[r2SCAN+rVV10 and r2SCAN] BaSr2CaSe4 (P2/m, No. 10): centre of the most intense infrared absorption band = 133 cm⁻¹, integrated intensity of the strongest infrared absorption band = 322 km/mol, total intensity of the IR-active modes = 1780 km/mol, highest infrared-active longitudinal optical mode frequency = 219 cm⁻¹
[r2SCAN meta-GGA] lanthanum indium oxide (P6_3/mmc, No. 194): centre of the most intense infrared absorption band = 284 cm⁻¹, integrated intensity of the strongest infrared absorption band = 2321 km/mol, total intensity of the IR-active modes = 3758 km/mol, highest infrared-active longitudinal optical mode frequency = 631 cm⁻¹
[r2SCAN+rVV10 and r2SCAN] BaAg2GeSe3S (Cm): centre of the most intense infrared absorption band = 377 cm⁻¹, integrated intensity of the strongest infrared absorption band = 323 km/mol, total intensity of the IR-active modes = 1407 km/mol, highest infrared-active longitudinal optical mode frequency = 393 cm⁻¹
[r2SCAN meta-GGA] Ag2ZnF4 (Pbam): centre of the most intense infrared absorption band = 187 cm⁻¹, integrated intensity of the strongest infrared absorption band = 275 km/mol, total intensity of the IR-active modes = 1331 km/mol, highest infrared-active longitudinal optical mode frequency = 426 cm⁻¹